Crystal; Space group; System; Functional; Remark; Result
lithium niobate (LiNbO3); R3c; (10-11) slab, LiNbO3-structured slab, 16.9 Å thick, cut with steps, 5.50 by 9.11 Å periodic cell, inter-axis angle 94°, on one of the two faces, the O atom 0.65 Å below the topmost atom; r2SCAN; "may depend on the slab's thickness; the slab may have begun to change phase, so it may depend on the thickness"; "Bader charge -1.25 e; shortest O-Nb distance 1.813 Å"
TiN; Fm-3m; (111) surface, 17.1 Å slab, with a stepped cut in a cell of 5.98 × 5.98 Å at 60°, on one of the slab's two faces, for the N atom 0.90 Å below the outermost atom; r2SCAN; r2SCAN probably overstates the clean faces' magnetism; "Bader charge (the lower of its 2 distinct values) -1.60 e; Bader charge (the higher of its 2 distinct values) -1.59 e; shortest N-Ti distance (the lower of its 2 distinct values) 1.859 Å; shortest N-Ti distance (the higher of its 2 distinct values) 1.861 Å"
palladium monosilicide (PdSi); Pnma; (100) slab, MnP-type structure, axes b < a < c, 16.7 Å slab, a corrugated cut whose sides interlock by 0.03 Å, with Pd outermost on both sides, reconstructed in a cell of 6.13 × 6.91 Å, for the Pd atom 0.77 Å below the outermost atom; r2SCAN; -; "Bader charge -0.41 e; shortest Pd-Si distance 2.443 Å"
zinc telluride (ZnTe); F-43m; (111) slab, Zn atom 0.71 Å beneath the outermost atom on one side of a stepped slab, thickness 21.2 Å, in-plane cell 8.65 Å × 8.65 Å, cell angle 60°; r2SCAN; may depend on the slab's thickness; "Bader charge 0.52 e; shortest Zn-Te distance 2.614 Å"
ZrN; Fm-3m; (210) surface, 15.4 Å slab, with a stepped cut in a cell of 4.59 × 10.25 Å, for the N atom 0.88 Å below the outermost atom; r2SCAN; r2SCAN probably overstates the clean faces' magnetism; "Bader charge -1.87 e; shortest N-Zr distance 2.089 Å; atomic magnetic moment 0.00 μB"
platinum (Pt); Fm-3m; (311) slab, 15.4 Å thick slab, stepped cleavage, 2.79 × 9.24 Å surface cell, Pt atom 1.84 Å below the topmost atom; r2SCAN; a lower, probably false magnetic state was set aside; "Bader charge -0.01 e; shortest Pt-Pt distance 2.666 Å"
boron nitride (BN); F-43m; (100) slab, 18.0 Å thick slab, stepped cut, 5.11 × 5.11 Å surface cell, topmost B atom; r2SCAN; may depend on the slab's thickness; "Bader charge 2.23 e; shortest B-N distance 1.416 Å"
iridium monosilicide (IrSi); Pnma; (100) slab, MnP-type structure, axes b < a < c, 16.6 Å slab, with a stepped cut in a cell of 6.50 × 7.06 Å at 63°, on one of the slab's two faces, for the Ir atom 1.51 Å below the outermost atom; r2SCAN; -; "Bader charge -1.58 e; shortest Ir-Si distance 2.35 Å"